First-principles data

HSE12s run on MgScInSi (Pmmm) finished: computed electronic band gap = 0.00 eV
r2SCAN run on rhombohedral TiWCN (R3m), at 7.5 GPa finished: lowest q = 0 optical phonon frequency ν_opt (minus sign if imaginary) = 180.5 cm-1
PBEsol run on tetragonal HgCs2GeSe4 (I-42m), -3.6% uniaxial strain along [110] finished: volume per atom = 31.2 Å³ per atom
PBEsol run on tetragonal ordered NaIn0.5Al0.5Se2 (I-4) finished: lowest q = 0 optical phonon frequency ν_opt (minus sign if imaginary) = 50.26 cm-1, ε∞ (isotropic average) = 5.204, directionally averaged long-wavelength refractive index = 2.281